the reaction Ir(C2H4)2(acac)* → Ir(C2H4)(acac)* + C2H4* on Ir(111) precovered with 7.4 O per nm² (1.61 nm² cell, acac: acetylacetonate) was studied in r2SCAN+rVV10//rev-vdW-DF2 (remark: the same calculation in rev-vdW-DF2 missed its lab check on clean surfaces' barriers), where its activation barrier from the adsorbed reactant equals 1.20 eV.